Calculated properties

Calculations on Rb2LiScBr6 (space group Fm-3m) with r²SCAN yield a net magnetization of 0.00 Bohr magnetons per atom. With HSE, we obtain for Cs2Sn2Te3 (space group I213) a calculated electronic band gap of 1.24 eV. With r²SCAN, we obtain for CaS2O6 (space group P21/c) a net magnetization of 0.00 Bohr magnetons per atom. With GGA-PBE, we obtain for Rh3Te8 (space group R-3) a bulk modulus of 61 GPa. Calculations on KAu4Si (space group Cmcm) with r²SCAN yield a net magnetization of 0.00 Bohr magnetons per atom. Calculations on B8 MgO (NSP calculation) with r²SCAN yield an E_form of -2.81 eV atom⁻¹. When MgO (phase not stated) is measured, the formation enthalpy is -601.7 kJ/mol (298 K, macrocrystalline). Calculations on CsTaF6 (space group P63mc) with GGA-PBE yield a net magnetization of 0.00 Bohr magnetons per atom. With HSE, we obtain for SrHg(CO3)2 (space group P21/c) a calculated Eg (direct) of 4.92 eV. With r²SCAN, we obtain for SrIrZn4 (space group Cmcm) (NSP calculation) a volume of 18.7 A^3/atom. With GGA-PBE, we obtain for CaAl2Si2-type BaMg2As2 (space group P-3m1) a net magnetization of 0.00 Bohr magnetons per atom. With r²SCAN, we obtain for ZrTl (space group I4/mcm) a density of 10.52 g/cm³, an energy relative to competing phases of 148 meV/atom, a cohesive energy of the solid of 3.90 eV atom⁻¹ and a DOS at the Fermi level of 0.69 per eV per atom. With r2SCAN+U, we obtain for RbFeF3 (space group Cmmm) an E_form of -2.78 eV atom⁻¹. With HSE, we obtain for Mg4TiGe3O12 (space group P1) a calculated Eg (direct) of 5.15 eV, a density of 4.16 g/cm³ and an energy relative to competing phases of 23 meV/atom. Calculations on KIrTe2 (space group R-3m) with r²SCAN yield a volume of 28.2 A^3/atom. Calculations on CrBrCl (space group Pmn21) with r²SCAN yield a volume of 25.6 A^3/atom. With HSE, we obtain for Ac2PtO2 (space group P-3m1) a calculated Eg (direct) of 2.32 eV, a density of 10.19 g/cm³ and an energy relative to competing phases of 67 meV/atom. Calculations on Ba2BeB6O12 (space group I-42m) with r²SCAN yield a volume of 13.8 A^3/atom. With r²SCAN, we obtain for beta-tridymite-type BeF2 (space group P63/mmc) a density of 1.73 g/cm³, an energy relative to competing phases of 22 meV/atom and a cohesive energy of the solid of 5.33 eV atom⁻¹. When BeF2 (amorphous, glass) is measured, the density is 1.99 g/cm³. When BeF2 (phase not stated) is measured, the cohesive energy is 5.13 eV per atom (heats of formation). With r²SCAN, we obtain for Ac2Ti2O7 (space group Cmc21) a calculated electronic band gap of 3.28 eV. Calculations on delafossite AgAlO2 (space group R-3m) with r2SCAN+rVV10 yield a shear modulus G of 63 GPa and a Young's modulus of elasticity of 169 GPa. Calculations on CsRbPt (space group P63/mmc) with GGA-PBE yield a net magnetization of 0.00 Bohr magnetons per atom. Calculations on BaCrHO2 (space group Ama2) with r²SCAN yield a net magnetization of 0.00 Bohr magnetons per atom. With r²SCAN, we obtain for YCuGe (space group P63/mmc) (no spin) a density of 6.51 g/cm³, a cohesive energy of the solid of 4.73 eV atom⁻¹ and a DOS at the Fermi level of 0.31 per eV per atom. With r²SCAN, we obtain for UOs2B2 (space group I4/mmm) a density of 15.18 g/cm³, an energy relative to competing phases of 100 meV/atom, a cohesive energy of the solid of 7.16 eV atom⁻¹ and a DOS at the Fermi level of 0.44 per eV per atom.